DFT results

[PBEsol+DMFT] ZrRhAs (F-43m): computed VBM–CBM gap = 1.30 eV
[r²SCAN] Cu5Ni4 (I4/mmm, no. 139): computed VBM–CBM gap = 0.00 eV